Computed values

At the PBEsol level, a neutral Sb vacancy (8-fold site) in RbMg4Sb3 (P4/mmm) (32-atom cell, from the pure elements) shows a defect formation energy of 2.99 eV.

At the HSE06 level, SrCaAuSi₃ (Fmmm) shows a density of states within about 0.4 eV of the Fermi energy of 0.144 states/eV per atom.

According to rVV10, a cadmium-for-magnesium substitution (6-fold site) in CaMg₄Rh (Pmma) (1 in every 16 substituted) (remark: doubtful: it includes the strain energy of another functional's geometry) has a substitutional energy of -0.01 eV.

At the LDA level, a phosphorus-for-sulfur substitution (site 1 of 4) in ZrTeS₄ (Pmn2₁) (1 in every 16 substituted) shows a calculated width of the largest electronic gap close to E_F of 0.687 eV and a calculated ε(lowest unoccupied) − ε(highest occupied) of 0.000 eV.

At the PBEsol level, a tin-for-copper substitution in β-PdCu (1 in every 16 substituted) shows a substitutional energy of -2.04 eV.

At the PBEsol level, a (10-10)-oriented film of Ca₂Ag (approximately 7 Å thick, with Sr on the outermost Ca sites) shows a density of states within about 0.2 eV of the Fermi energy of 0.902 states/eV per atom.

At the PBEsol level, Sb substituting for Se (site 2 of 3) in HfPt2S3Se3 (P3m1) (1 in 12) (remark: doubtful) shows a total spin moment m_s of the cell of 0.333 μ_B and a maximum atom-resolved spin moment of 0.148 μ_B.

According to r2SCAN+SOC, a neutral vacancy on the carbon sublattice (next to 1 Hf, 3 W and 2 Zr) in HfZrW₂C₄ (C2/m) (32-atom supercell, referenced to the pure elements) (remark: doubtful: it includes the strain energy of another functional's geometry) has a defect formation energy of 0.45 eV.

According to PBEsol, BaAl₂S₂Se₂ (Cccm) has a volume of 26.6 Å³/atom.

According to DSH, a neutral vacancy on the fluorine sublattice (next to 2 Y) in NaLiY₂F₈ (Cmcm) (simulation box of 24 atoms) has a calculated width of the largest electronic gap close to E_F of 8.091 eV, a calculated ε(lowest unoccupied) − ε(highest occupied) of 3.446 eV, a total spin moment m_s of the cell of 1 μ_B and a maximum atom-resolved spin moment of 0.060 μ_B.

According to vdW-DF, the (100) surface of CaRh₂GaGe (P4/nmm) (slab thickness = 8.3 Å) has a calculated E_g of 0.00 eV.

According to PBEsol, Cu substituting for Hg in Ag2HgSiS4 (Pmn21) (1 in 4) has a substitutional energy of 0.26 eV.

At the r2SCAN+rVV10 level, a hafnium-for-zirconium substitution (15-fold site) in Zr₂CoGe₂ (C2/m) (8.33% Hf substitution) (remark: doubtful: the cells may differ in a second way, such as a distortion that only some of them made, so their differences needn't come from the stated change) shows a density of states within about 0.4 eV of the Fermi energy of 0.613 states/eV per atom.

At the HSE06 level, an iron-for-rhodium substitution in Mg₂RhCoSb₂ (C2/c) (1 in every 4 substituted) shows a density of states within about 0.4 eV of the Fermi energy of 0.219 states/eV per atom, a spin polarisation of the electronic states near the Fermi level of 24.15 %, a total spin moment m_s of the cell of 9.192 μ_B and a maximum atom-resolved spin moment of 2.888 μ_B.

According to GW (G0W0 from r2SCAN), ordered Ge₀.₅Si₀.₅O₂ (I-4) has a calculated width of the largest electronic gap close to E_F of 8.194 eV and a calculated ε(lowest unoccupied) − ε(highest occupied) of 8.194 eV.

At the MS0 level, a neutral Zr vacancy (site 2 of 2) in Zr4C2SbAs (P-6m2) (32-atom cell, from the pure elements) (remark: doubtful: it includes the strain energy of another functional's geometry) shows a defect formation energy of 4.21 eV.